Computed values

crystal, space group, theory, result
chalcopyrite CaGeN₂, -, r2SCAN, electronic permittivity by r2SCAN 5.19
LiTiPt₂, "Fm3̄m, #225", r2SCAN, volume 14.3 Å³/atom
Li₃CaCu₂, "P6/mmm, #191", r2SCAN, volume 17.9 Å³/atom
double perovskite cesium silver indium bromide, "Fm3̄m, #225", perturbation theory for the dielectric response (r2SCAN), electronic permittivity behind the polarons 4.14